Calculated properties

According to DFT-PBEsol, PbTaNO2 [P4/mmm] (on the lattice of BaTaNO2) has a hole effective mass (harmonic mean over directions) of 0.341 m₀, a G_VRH of 104.0 GPa, a Young's modulus (Voigt–Reuss–Hill average) of 263.0 GPa, a C11 of 335.6 GPa and a C12 of 94.96 GPa.
According to DFT-PBEsol, RhTaBaO6 [P312] has a formation energy from the elements of -2.1 eV atom⁻¹.
At the DFT-PBEsol level, AgRhP2O8 [C2/m] (biaxial ε∥ = +3%, (001) plane) (remark: doubtful) shows a ΔE vs. the undeformed cell of 10.81 meV per atom and a half-trace of the in-plane stress tensor (compression negative) of 5.050 GPa.
According to r²SCAN+rVV10, In2NiLu [Cmcm] has a near-Fermi-level density of states (DOS, window half-width ≈ 0.2 eV) of 0.394 states/eV per atom.
According to PET-OMat-S (machine-learned potential), MoSeTe [P63mc] (remark: doubtful: it includes the strain energy of another functional's geometry) has a formation energy from the elements of -0.4 eV atom⁻¹.
At the rVV10 level, TcF6 [R-3] (at 2 GPa) shows a cell volume per atom of 12 Å³ per atom.
According to DFT-r2SCAN, BaCaBiBr [R-3m] (-4.5% uniaxial strain along [1-100]) has a hole effective mass (harmonic mean over directions) of 1.154 m₀, a ΔE vs. the undeformed cell of 7.645 meV per atom and a uniaxial stress (tension positive) of -1.283 GPa.
According to DFT-HSE06, In4SiO8 [C2/m] has a theoretical band gap Eg of 2.8 eV.
At the DFT-r2SCAN level, palmierite-type strontium orthovanadate shows a formation energy from the elements of -3.2 eV atom⁻¹.
According to DFT-PBEsol, GaIn4B2P7 [Imm2] ((010) biaxial strain, ε∥ = +3%, ε⊥ = 0) has a theoretical smallest direct gap of 0.264 eV.
According to PET-MAD-S 1.6+D3(BJ) (machine-learned potential), ordered Ga0.75Al0.25P0.5As0.5 [Fmm2] ((100) biaxial strain, ε∥ = +1.5%, ε⊥ = 0) has a ΔE vs. the undeformed cell of 5.426 meV per atom and a half-trace of the in-plane stress tensor (compression negative) of 2.608 GPa.
At the PBEsol+DMFT level, GaRh2Mn [Fm-3m] shows a maximum long-time d-shell magnetic moment in the paramagnetic phase of 3.902 μ_B and a largest instantaneous d-electron local moment of 4.019 μ_B.
At the HSE06+D3(BJ) level, C3H5NTe2 [P-1] (on the lattice of C3H5NSe2) shows a theoretical smallest direct gap of 2.278 eV.
At the DFT-PBEsol level, CoBaAgH6 [F-43m] (at the lattice parameters of NaBaCoH6) shows a theoretical smallest direct gap of 2.012 eV.
At the N12 level, Ti2V2O7 [Fd-3m] shows a largest local spin magnetic moment μ_spin of 1.863 μ_B.
According to WC, Co2KS2 [I4/mmm] (remark: doubtful: the result may owe much to the strain of another method's geometry) has a largest local spin magnetic moment μ_spin of 1.887 μ_B.